Crystal & Space group & experimental value & Theory & Remark & Result \\
\hline
Sr6GaGe & Amm2, no. 38 & - & DFT (r2SCAN) & - & formation energy per atom -0.3 eV atom⁻¹ \\
Y2InH2 & I4/mmm, no. 139 & - & DFT (PBEsol) & - & 300 K nanowire resistivity for a square cross section 8 nm on a side 30.0 μΩ·cm \\
InGa2AsP2 & Cm, no. 8 & - & r2SCAN+rVV10 & - & computed electronic band gap 1.4 eV \\
SrCaICl3 & P2_1, no. 4 & - & hybrid DFT (HSE06) & - & computed electronic band gap 5.1 eV \\
LaOBr3 & Cmc2_1, no. 36 & - & r2SCAN+rVV10 & - & formation energy per atom -1.9 eV atom⁻¹ \\
Pt4CuGaGe & P4/mmm, no. 123 & - & PBEsol with the coupling to phonons & - & linear specific heat coefficient 4.86 mJ/(mol K²) \\
NaBa2BiO & P4/mmm, no. 123 & - & PBEsol, quasi-harmonic to first order & - & PBEsol coefficient of linear thermal expansion (CLTE) at 300 K, averaged over the three axes 20.8 ×10⁻⁶ K⁻¹; mode-averaged Grüneisen parameter at 300 K calculated with the PBEsol functional 1.76 \\
rhombohedral lanthanum oxyfluoride & - & - & PBEsol, harmonic & - & softest optical mode frequency at q = 0 in GGA-PBEsol (negative if unstable) 101 cm⁻¹; PBEsol wavenumber of the highest mode at q = 0 with no LO-TO correction 453 cm⁻¹; minimum phonon wavenumber over wave vectors that double the unit cell (DFT-PBEsol, negative when imaginary) 55 cm⁻¹; most negative imaginary-mode wavenumber calculated with the PBEsol functional (0 if none) 0 cm⁻¹; highest phonon frequency calculated with PBEsol 528 cm⁻¹; PBEsol mean phonon frequency ⟨ω⟩ 252 cm⁻¹ \\
niobium arsenide & P4_2mc, no. 105 & - & DFT (PBEsol) & - & magnetic moment 0.0 μB per atom \\
Rb5W2ReO12 & P2_1/m, no. 11 & - & DFT (r2SCAN) & - & ρ_calc 4.31 g/cm^3; E_coh 5.31 eV atom⁻¹ \\
zinc phosphorus triselenide & P-31c, no. 163 & - & r2SCAN+rVV10 & - & magnetic moment 0.0 μB per atom \\
strontium tetraborate & Pmn2_1, no. 31 & - & DFT (r2SCAN) & - & average electron effective mass 1.48 m_0 \\
BeAl3 & Pm-3m, no. 221 & - & DFT (r2SCAN) & - & ρ_calc 2.62 g/cm^3; energy above the lowest-energy combination of other phases 158 meV/atom; E_coh 3.49 eV atom⁻¹; density of states at the Fermi energy 0.37 per eV per atom \\
SmThN2Br & Cmcm, no. 63 & - & DFT (r2SCAN) & 4f levels left out & computed lowest direct bandgap 1.93 eV \\
Tl4SeCl2 & I-42d, no. 122 & - & r2SCAN+rVV10 & - & formation energy per atom -0.8 eV atom⁻¹ \\
NaCuTe & P4/nmm, no. 129 & - & hybrid DFT (HSE06) & - & computed electronic band gap 1.7 eV \\
Ra2PbF6 & Imm2, no. 44 & - & hybrid DFT (HSE06) & - & static relative permittivity 16 \\
MoO3-II & P21/m & MoO3 (Pnma): static permittivity = 35 (298 K) & DFT (r2SCAN) & - & static relative permittivity 14 \\
delafossite AgLuO2 & R-3m, no. 166 & - & r2SCAN+rVV10 & - & pressure dependence of the mean index of refraction d⟨n⟩/dP 4.83 10⁻³ per GPa; stress-optical constant C_max 17.2 per TPa; maximum acousto-optic figure of merit M2 for longitudinal waves 4.21 10⁻¹⁵ s³/kg \\
Li2HgPb & P4/mmm & - & r2SCAN+rVV10 & - & ρ_calc 8.93 g/cm^3; energy above the lowest-energy combination of other phases 6 meV/atom; E_coh 2.11 eV atom⁻¹; density of states at the Fermi energy 0.29 per eV per atom \\
K2AuNbO4 & Amm2, no. 38 & - & DD-r2SCANH with spin-orbit coupling & - & computed electronic band gap 3.4 eV \\
VSbO5 & P2_1/m, no. 11 & - & hybrid DFT (HSE06) & - & computed lowest direct bandgap 4.15 eV \\
NaTaN2 & Cm, no. 8 & - & DFT (r2SCAN) & - & magnetic moment 0.0 μB per atom \\
ScTaGeH & I4/mmm & - & DFT (PBEsol) & - & magnetic moment 0.0 μB per atom \\